{"compound": "InZn2", "space_group": "Cmcm, #63", "method": "HSE12", "remark": "doubtful: the cell is unstable against strain in DFT", "Hill shear modulus [GPa]": 19.90, "E_Hill [GPa]": 53.65, "Poisson's ratio from the Hill-averaged bulk and shear moduli": 0.348, "longitudinal sound speed in the polycrystalline material [km s⁻¹]": 3.426, "isotropic aggregate VS [km s⁻¹]": 1.655, "ΘD (elastic) [K]": 208.6}
{"compound": "IrRh3", "space_group": "Cmmm", "method": "r2SCAN+SOC", "volume per atom [Å^3/atom]": 14}
{"compound": "Hf2SeTe5Zr", "space_group": "P3m1, #156", "method": "rVV10", "bulk modulus B0 [GPa]": 30}
{"compound": "BiO6ScSr2", "space_group": "I4/m, #87", "method": "r²SCAN", "formation energy from the elements [eV/atom]": -2.7}
{"compound": "B6HfZr2", "space_group": "P6/mmm, #191", "method": "r²SCAN", "density of states N(E) averaged over approximately EF ± 0.2 eV [states/eV per atom]": 0.095}
{"compound": "LiZrPdIn", "space_group": "F-43m", "method": "GGA-PBEsol", "conduction-band effective mass [m_e]": 0.90}
{"compound": "VZnGa2", "space_group": "P4/mmm", "method": "HSE", "density of states N(E) averaged over approximately EF ± 0.2 eV [states/eV per atom]": 0.318, "spin polarisation of the electronic states near the Fermi level [%]": 20.95, "Hill shear modulus [GPa]": 62.19, "E_Hill [GPa]": 153.7, "elastic stiffness coefficient c11 [GPa]": 173.2, "elastic stiffness coefficient c12 [GPa]": 49.19}
{"compound": "Al3PAsSb", "space_group": "C2221", "system": "at 4.5 GPa", "method": "PET-OMat-S+D3(BJ) (machine-learned potential)", "orientation-averaged phonon thermal conductivity at 300 K [W/(m K)]": 21.92, "directionally averaged lattice thermal conductivity at 300 K without isotope scattering [W/(m K)]": 22.15}